Formula	Symmetry	Case	Method	Work function [eV]
monoclinic Y2CuAl3	Cm	(010) facet, 4.4 Å thick layer	DFT-PBEsol	4.03
orthorhombic Pd8InSn2	Immm	(001) facet, 18.2 Å thick layer	HSEsol	4.85